Simulation summary

When monoclinic H4CuO2F2 (C2/m, no. 12) is calculated with MS-PBEl, the net spin moment is 0.11 Bohr magnetons per atom. When Ni (Im-3m) is calculated with DFT-PBEsol, the net spin moment is 0.55 Bohr magnetons per atom. In experiments on Ni (bcc, Im-3m), the saturation moment per atom is 0.52 μB (film under 3.5 nm thick on GaAs(001)). When trigonal TlNiScF6 (P312, no. 149) is calculated with DFT-r2SCAN, the net spin moment is 0.22 Bohr magnetons per atom. When cubic MnGa4 (Im-3m, no. 229) is calculated with DFT-r2SCAN, the net spin moment is 0.00 Bohr magnetons per atom. We ran DFT (LDA) on Fe5Si (P-3m1) (+1% biaxial strain in the (0001) plane, other dimensions held) and found that its net spin moment is 1.48 Bohr magnetons per atom. When tetragonal Rb2VF4 (I4/mmm, no. 139) (moments aligned in the same direction) is calculated with PBEsol+U, the net spin moment is 0.43 Bohr magnetons per atom. We ran DFT-r2SCAN on monoclinic Mn3AlTe6 (Pm, no. 6) (pressurized to 1.5 GPa) and found that its net spin moment is 1.15 Bohr magnetons per atom. We ran DFT-HSE06 on trigonal Na2MnF6 (P-31m, no. 162) (opposite spins on successive (10-10) layers) and found that its net spin moment is 0.00 Bohr magnetons per atom. When triclinic BaLuCr2O6 (P1, no. 1) is calculated with DFT-r2SCAN, the net spin moment is 0.50 Bohr magnetons per atom. When orthorhombic PtCo5Al6 (Cmmm, no. 65) is calculated with DFT (LDA), the net spin moment is 0.05 Bohr magnetons per atom. When hcp Co (P63/mmc) (spins up-down-up-down) is calculated with SOGGA, the net spin moment is 0.00 Bohr magnetons per atom. Experiment gives Co (hexagonal, P63/mmc) a saturation moment per atom of 1.71 μB (low temperature). We ran DFT-PBEsol on trigonal KV2Br6 (P-31m, no. 162) (moments aligned ferromagnetically) and found that its net spin moment is 0.56 Bohr magnetons per atom. We ran Hartree-Fock on rhombohedral CsErS2 (R-3m, no. 166) and found that its net spin moment is 0.75 Bohr magnetons per atom. When tetragonal Ir12Co2Ni (I4/m, no. 87) is calculated with MS0, the net spin moment is 0.37 Bohr magnetons per atom. We ran DFT-r2SCAN on orthorhombic FeCo4Cu3 (Pmmm, no. 47) and found that its net spin moment is 1.29 Bohr magnetons per atom. We ran DFT-PBEsol on orthorhombic Fe5Sn2Si (Cmmm, no. 65) (ε = +3% along [010], all other strain components zero) (remark: not the ground state) and found that its net spin moment is 0.22 Bohr magnetons per atom.